{"formula": "4H-SiC", "case": "lithium dopant on a carbon site (LiC), 4H polytype, C k site, charge state -1, off-site Li resembling an interstitial-vacancy pair, free-carrier scattering neglected, defect concentration 1×10²⁰ cm⁻³, directionally averaged", "xc": "HSE06 (partly with r²SCAN force constants) + T-matrix and Boltzmann transport", "remark": "the same calculation in r2SCAN missed its lab check on dopants that give free carriers; from a small supercell, whose images affect the defect strongly", "LTC at 300 K with the defect modelled solely by its mass difference ΔM [W m-1 K-1]": 465}